According to r²SCAN, U3TmRb3O12 (space group R-3m, rhombohedral) has a formation energy of -3.1 eV/atom. At the r²SCAN level, SrCaNi2P2 (space group Aea2) shows a formation energy of -1.0 eV/atom. At the r²SCAN level, Hf2CoP (space group Pmmn) shows a formation energy of -0.9 eV/atom. At the r²SCAN level, TaZnAl2 (space group I4/mmm) shows a formation energy of -0.2 eV/atom. In the lab, AuSe (β, C2/m) shows a formation enthalpy of -3.9 kJ/mol (298 K). At the r2SCAN+rVV10 level, α-AuSe (space group C2/m) shows a formation energy of -0.1 eV/atom. At the r2SCAN+rVV10 level, LuHCl2 (space group R3m) shows a formation energy of -2.0 eV/atom. At the r2SCAN+rVV10 level, BiB3S6 (space group P-6c2, hexagonal) shows a formation energy of -0.4 eV/atom. According to PBE, CuScSi (space group Pnma, orthorhombic) has a formation energy of -0.7 eV/atom. According to LDA, AcTe2 (space group P4/nmm, tetragonal) has a formation energy of -1.4 eV/atom. At the r²SCAN level, HfPS (space group P4/nmm, tetragonal) shows a formation energy of -1.3 eV/atom. At the r²SCAN level, SnSeS (space group P21/m, monoclinic) shows a formation energy of -0.5 eV/atom. At the r²SCAN level, Nd2VO8P (space group Pc, monoclinic) shows a formation energy of -3.2 eV/atom. According to HSE06, PdPbO2 (space group Imma, orthorhombic) has a formation energy of -0.8 eV/atom. According to PBE, YbSbN2 (space group R-3m, rhombohedral) has a formation energy of -0.1 eV/atom. In the lab, TeI (α, P-1) shows a formation enthalpy of -0.0412 eV/atom (298.15 K, vapour pressure). According to r2SCAN+rVV10, β-TeI has a formation energy of -0.1 eV/atom. According to r²SCAN, CsNaB2F8 (space group R-3, rhombohedral) has a formation energy of -3.2 eV/atom. According to r²SCAN, In2YLi (space group Fm-3m, cubic) has a formation energy of -0.5 eV/atom. At the r²SCAN level, Au2BeSn (space group P4/mmm) shows a formation energy of 0.0 eV/atom. At the r²SCAN level, Sc2Ge2O7 (space group P41212) shows a formation energy of -2.7 eV/atom. According to r²SCAN, ZnLiAs (space group P4/nmm, tetragonal) has a formation energy of -0.6 eV/atom. According to r²SCAN, SnPdBa2 (space group Amm2, orthorhombic) has a formation energy of -0.7 eV/atom. At the r2SCAN+rVV10 level, KHTe (space group Amm2, orthorhombic) shows a formation energy of -0.6 eV/atom. At the r²SCAN level, In2GaAlO6 (space group Cm) shows a formation energy of -2.3 eV/atom. At the r²SCAN level, Pd2KO3 (space group R-3m, rhombohedral) shows a formation energy of -0.9 eV/atom.